4H-SiC, point defect Au_C, 4H host, defect with net charge +3 on the hexagonal carbon lattice site; PBEsol (partly with r2SCAN force constants) + T-matrix (remark: not checked against measurements; the defect's scattering is probably a little low; a weak resonance can come from the cell's size; from a small supercell, whose images affect the defect strongly); resonant phonon-scattering frequency: 2.1 THz